Task: estimate the B2GP-PLYP-D3(BJ)//ωB97X-D3(BJ) result for gaseous HfCp2Me⁻ (singlet, anion of: bis(cyclopentadienyl)(methyl)hafnium) (remark: more diffuse functions might bind the anion more).
Answer: E(triplet) − E(singlet) 0.28 eV

Task: estimate the PBE0-D3(BJ)//ωB97X-D3(BJ) result for gaseous TiF3⁻ (singlet, anion of: titanium trifluoride).
Answer: E(triplet) − E(singlet) -0.01 eV

Task: estimate the r2SCAN-D4//ωB97X-D3(BJ) result for gaseous Sc(OH) (name: hydroxoscandium).
Answer: E(triplet) − E(singlet) 0.08 eV